Compound & Space group & Theory & Formation energy per atom [eV per atom] \\
\hline
Ba3La3AsP2Se3 & Cm, no. 8 & hybrid DFT (HSE06) & -2.0 \\